Q: What does TASK give for rhombohedral ordered Ga0.5Al0.5Si3As [R3m, #160]?
A: The calculated difference between the minimum direct gap and the fundamental gap with the TASK functional is 0.75 eV.

Task: estimate the TASK result for 10H-silicon carbide [P3m1].
Answer: calculated difference between the minimum direct gap and the fundamental gap with the TASK functional 1.23 eV

Task: estimate the TASK result for trigonal NaLi$_{2}$Ca$_{3}$Mg$_{3}$SbAs$_{2}$Te$_{3}$ [P31m].
Answer: calculated difference between the minimum direct gap and the fundamental gap with the TASK functional 0.38 eV

Task: estimate the TASK result for CuSc2InS4 [R3m].
Answer: calculated difference between the minimum direct gap and the fundamental gap with the TASK functional 0.52 eV

Q: What does TASK give for RaSc2O4 [C2/c]?
A: The calculated difference between the minimum direct gap and the fundamental gap with the TASK functional is 0.00 eV.

Q: What does TASK give for rhombohedral HgGa$_{2}$Si$_{6}$Se$_{2}$ [R$\bar{3}$m]?
A: The calculated difference between the minimum direct gap and the fundamental gap with the TASK functional is 0.40 eV.

Q: What does TASK give for layered lithium niobite?
A: The calculated difference between the minimum direct gap and the fundamental gap with the TASK functional is 0.00 eV.

Task: estimate the TASK result for monoclinic ScBr$_{2}$Cl [C2/m].
Answer: calculated difference between the minimum direct gap and the fundamental gap with the TASK functional 0.02 eV